W$_3$Te$_4$ (space group R$\bar{3}$) / PET-OMat-S (machine-learned potential) / K$_0$: 43 GPa
Li$_3$TaNb$_2$Co$_3$Al$_3$ (space group Cc) / DFT-r2SCAN / K$_0$: 138 GPa
Nb2SnTe6 (space group C2/m) / r²SCAN+rVV10 / K$_0$: 32 GPa
InPbClI$_2$ (space group Cmcm) / rVV10 / K$_0$: 23 GPa
PbCd$_3$Se$_4$ (space group Cm) / DFT-r2SCAN / K$_0$: 32 GPa
spinel CdAl$_2$O$_4$ / MACE-MPA-0 (machine-learned potential) / K$_0$: 166 GPa
TaPd$_2$Au (space group Fmmm) / DFT-r2SCAN / K$_0$: 222 GPa
MgCu2I4 (space group I-42m) / PBEsol+D3(BJ) / K$_0$: 30 GPa
Ta$_5$TiWCo$_5$ (space group Cm) / MACE-MPA-0 (machine-learned potential) (remark: not the ground state; doubtful: it relaxed to a cell whose proportions differ from the given one's by over 8%) / K$_0$: 217 GPa
LaRh$_2$P$_2$ (space group I4/mmm) / PET-OMAD-S (machine-learned potential) / K$_0$: 152 GPa
Co3Rh2NiAl6 (space group Immm) / PET-OMat-S (machine-learned potential) / K$_0$: 173 GPa
W$_3$Mo$_2$Ni (space group Amm2) / PET-OMat-S (machine-learned potential) / K$_0$: 253 GPa